First-principles data

| Crystal | Space group | Case | Method | Remark | Result |
|---|---|---|---|---|---|
| MnIr8 | I4/mmm, tetragonal | - | PBEsol+DMFT | - | largest lasting moment of a d shell in the paramagnet 1.649 μB; largest instantaneous moment of a d shell 2.624 μB; mass enhancement of the quasiparticles 1.662 |
| tetragonal Fe2B | - | under 8 GPa pressure | PBEsol+DMFT | - | largest lasting moment of a d shell in the paramagnet 0.954 μB; largest instantaneous moment of a d shell 1.972 μB; mass enhancement of the quasiparticles 2.258 |
| Nb2Al | Fmmm, orthorhombic | - | PBEsol+DMFT | - | largest lasting moment of a d shell in the paramagnet 0.038 μB; largest instantaneous moment of a d shell 1.732 μB; mass enhancement of the quasiparticles 1.102 |
| LaMn2AlGaB | P4mm | - | PBEsol+DMFT | - | largest lasting moment of a d shell in the paramagnet 1.200 μB; largest instantaneous moment of a d shell 2.224 μB; mass enhancement of the quasiparticles 2.649 |
| D1a WNi4 | - | - | PBEsol+DMFT | - | largest lasting moment of a d shell in the paramagnet 0.087 μB; largest instantaneous moment of a d shell 1.043 μB; mass enhancement of the quasiparticles 1.372 |
| TaPd | P4/nmm | -0.8% uniaxial strain along [100] | PBEsol+DMFT | - | largest lasting moment of a d shell in the paramagnet 0.000 μB; largest instantaneous moment of a d shell 0.820 μB; mass enhancement of the quasiparticles 1.008 |
| BaNiRhP2 | I-4m2, tetragonal | - | PBEsol+DMFT | - | largest lasting moment of a d shell in the paramagnet 0.108 μB; largest instantaneous moment of a d shell 1.190 μB; mass enhancement of the quasiparticles 1.164 |
| Ba2VO4 | I4/mmm, tetragonal | (100)-plane biaxial strain: +1% | PBEsol+DMFT | - | largest lasting moment of a d shell in the paramagnet 0.967 μB; largest instantaneous moment of a d shell 1.558 μB |
| MnFe7 | Fm-3m, cubic | - | PBEsol+DMFT | - | largest lasting moment of a d shell in the paramagnet 2.901 μB; largest instantaneous moment of a d shell 3.296 μB |
| Rh3Ir | Pm-3m | - | PBEsol+DMFT | - | largest lasting moment of a d shell in the paramagnet 0.113 μB; largest instantaneous moment of a d shell 1.309 μB; mass enhancement of the quasiparticles 1.146 |
| MgTiIrAl | F-43m, cubic | - | PBEsol+DMFT | - | largest lasting moment of a d shell in the paramagnet 0.051 μB; largest instantaneous moment of a d shell 1.636 μB |
| TlRhF6 | R-3, rhombohedral | - | PBEsol+DMFT | - | largest lasting moment of a d shell in the paramagnet 0.046 μB; largest instantaneous moment of a d shell 0.813 μB |
| Fe6Co2NiPd3 | C2/m, monoclinic | - | PBEsol+DMFT | - | largest lasting moment of a d shell in the paramagnet 2.389 μB; largest instantaneous moment of a d shell 2.679 μB |
| C16 Zr2Ni | I4/mcm | +1.5% uniaxial strain along [110] | PBEsol+DMFT | - | largest lasting moment of a d shell in the paramagnet 0.037 μB; largest instantaneous moment of a d shell 1.038 μB; mass enhancement of the quasiparticles 1.049 |
| FeNi4 | Immm, orthorhombic | (100)-plane biaxial strain: +3% | PBEsol+DMFT | - | largest lasting moment of a d shell in the paramagnet 2.488 μB; largest instantaneous moment of a d shell 2.740 μB |
| CsVTe2 | C2/c, monoclinic | - | PBEsol+DMFT | - | largest lasting moment of a d shell in the paramagnet 1.755 μB; largest instantaneous moment of a d shell 2.431 μB |
| Ca2CrSbO6 | C2/m, monoclinic | - | PBEsol+DMFT | - | largest lasting moment of a d shell in the paramagnet 2.918 μB; largest instantaneous moment of a d shell 3.058 μB |
| Ti2W3CN4 | P3m1 | - | PBEsol+DMFT | - | largest lasting moment of a d shell in the paramagnet 0.188 μB; largest instantaneous moment of a d shell 1.437 μB; mass enhancement of the quasiparticles 1.132 |
| TiWPtAl3 | Amm2, orthorhombic | under uniaxial strain of -1% in the [010] direction | PBEsol+DMFT | - | largest lasting moment of a d shell in the paramagnet 0.098 μB; largest instantaneous moment of a d shell 1.601 μB; mass enhancement of the quasiparticles 1.076 |
| TiTa3Zr2N6 | R32 | - | PBEsol+DMFT | - | largest lasting moment of a d shell in the paramagnet 0.240 μB; largest instantaneous moment of a d shell 1.464 μB; mass enhancement of the quasiparticles 1.114 |
| PdInSb | Fmmm | on the lattice of AgInSb | PBEsol+DMFT | - | largest lasting moment of a d shell in the paramagnet 0.000 μB; largest instantaneous moment of a d shell 0.684 μB; mass enhancement of the quasiparticles 1.009 |
| TaNbCN | Pmm2, orthorhombic | at the lattice parameters of TaWCN | PBEsol+DMFT | - | largest lasting moment of a d shell in the paramagnet 0.080 μB; largest instantaneous moment of a d shell 1.634 μB; mass enhancement of the quasiparticles 1.040 |
| VGa3 | I4/mmm | - | PBEsol+DMFT | - | largest lasting moment of a d shell in the paramagnet 0.245 μB; largest instantaneous moment of a d shell 1.894 μB; mass enhancement of the quasiparticles 1.312 |
| InVO4 | Cmcm, orthorhombic | [010], [001] shear strain component = +1.5% | PBEsol+DMFT | - | largest lasting moment of a d shell in the paramagnet 0.000 μB; largest instantaneous moment of a d shell 1.476 μB |
| fluorite-type NiSi2 | - | [110], [001] shear strain component = +4.5% | PBEsol+DMFT | - | largest lasting moment of a d shell in the paramagnet 0.016 μB; largest instantaneous moment of a d shell 0.974 μB; mass enhancement of the quasiparticles 1.062 |
| NiSnF6 | R-3, rhombohedral | - | PBEsol+DMFT | - | largest lasting moment of a d shell in the paramagnet 1.928 μB; largest instantaneous moment of a d shell 1.946 μB |
| MnCuF6 | R-3, rhombohedral | - | PBEsol+DMFT | not the ground state | largest lasting moment of a d shell in the paramagnet 2.960 μB; largest instantaneous moment of a d shell 3.094 μB |
| Hf4RhIn | P4/mmm, tetragonal | - | PBEsol+DMFT | - | largest lasting moment of a d shell in the paramagnet 0.035 μB; largest instantaneous moment of a d shell 1.223 μB; mass enhancement of the quasiparticles 1.019 |
| Ba2CoIr3Cu2 | Pm, monoclinic | - | PBEsol+DMFT | - | largest lasting moment of a d shell in the paramagnet 1.298 μB; largest instantaneous moment of a d shell 1.738 μB; mass enhancement of the quasiparticles 2.808 |
| MoPt3 | P6_3/mmc, hexagonal | - | PBEsol+DMFT | - | largest lasting moment of a d shell in the paramagnet 0.216 μB; largest instantaneous moment of a d shell 1.800 μB; mass enhancement of the quasiparticles 1.118 |
| FeGaO3 | P6_3/mmc, hexagonal | - | PBEsol+DMFT | not the ground state | largest lasting moment of a d shell in the paramagnet 4.767 μB; largest instantaneous moment of a d shell 4.788 μB |
| Ti3S2Se4 | P3m1, trigonal | (0001)-plane biaxial strain: -0.5% | PBEsol+DMFT | - | largest lasting moment of a d shell in the paramagnet 0.066 μB; largest instantaneous moment of a d shell 1.476 μB; mass enhancement of the quasiparticles 1.096 |